| formula | case | method | remark | result |
|---|---|---|---|---|
| O2 adsorbed on hydroxylated wurtzite ZnO(0001), with 5.6 bridging OH per nm² | coverage 0.92 per nm², intact | ωB97M-V//r2SCAN+rVV10 | not checked against measurements; the slab has an unscreened polarization field | adsorption energy (negative if bound) -0.15 eV |
| Si₂₈B₆P₄O₇₅ model of BPSG with three B and two P for every 14 Si | one NH3 molecule | transition-state theory on PBE0-D3(BJ) on r2SCAN+rVV10 geometries | not checked against measurements; the glass is a bond-switching model; uncertain by an order of magnitude or more; a real film may be far more permeable; in some cells a lower path may be missing, or the barrier is only a lower bound for its path | log10 of the permeation coefficient in mol/(m·s·Pa) (low-pressure limit, 200 °C, median of 5 cells) -21.2; log10 of the permeation coefficient in mol/(m·s·Pa) (low-pressure limit, 400 °C, median of 5 cells) -19.4; log10 of the permeation coefficient in mol/(m·s·Pa) (low-pressure limit, 900 °C, median of 5 cells) -17.4 |
| Σ3 (111)[1-10] symmetric tilt grain boundary in bcc Mo | uniaxial tensile strain along the GB normal, no Poisson contraction, 0 K, 30-site bicrystal, narrowest width 4.5 Å, GB separation 14 Å, cutoff energy 520 eV | RPBE | not checked against measurements; usually a few % past an instability | ideal tensile strength (maximum normal stress) 33.9 GPa |
| gas-phase reaction SiH3OCH(CH3)2 → SiH2OCH(CH3)2 + H | - | ωB97M(2)//PBE0-D3(BJ) | not checked against measurements | ΔHr(T = 298 K) 386.9 kJ mol⁻¹ |